Compound & System & Theory & Remark & Bader charge of Ho (average) [e] & Bader charge of Zr (average) [e] & Bader charge of O (average) [e] \\
\hline
Pca2₁ ZrO2 with 12.5% Ho on cation sites, compensated by vacancies on 3.12% of O sites & no applied stress, one SQS realization with cell contents Zr28Ho4O62 & r2SCAN+rVV10 & a more distorted form of the stress-free polar phase is lower & 2.22 & 2.68 & -1.35 \\